Formula; Functional; Shortest bond from adsorbate Zr to surface Al [Å]; Shortest bond from adsorbate Zr to surface Zr [Å]; Shortest bond from adsorbate C to surface Al [Å]; Shortest bond from adsorbate N to surface Al [Å]; Longest Zr-N bond length within the adsorbate [Å]; Longest C-N bond length within the adsorbate [Å]
Zr(CH3NCH2)(N(CH3)2)3 adsorbed on Al-terminated D023-ZrAl3(110); rev-vdW-DF2; 2.92; 3.59; 2.06; 1.99; 2.31; 1.50